crystal  case  functional  remark  shift of the centroid of the O K-edge absorption (relative to the same atom without the defect, mean over the 4 sites where it's bonded to 1 In and 1 Ga) [eV]  shift of the centroid of the O K-edge absorption (relative to the same atom without the defect, mean over the 3 sites where it's bonded to 1 In, 1 Ga and 1 Zn) [eV]  shift of the centroid of the O K-edge absorption (relative to the same atom without the defect, mean over the 3 sites where it's bonded to 1 In and 1 Zn) [eV]  shift of the centroid of the O K-edge absorption (relative to the same atom without the defect, mean over the 4 sites where it's bonded to 1 In and 2 Zn) [eV]
non-crystalline InGaZnO4 formed by cooling at 3 kelvin per picosecond  hydroxyl's O at interstitial H (charge +1)  r2SCAN with half a core hole  such values missed their lab check; a learned potential made the glass; some sites include a lasting rearrangement of the glass  1.76  1.24  1.22  1.34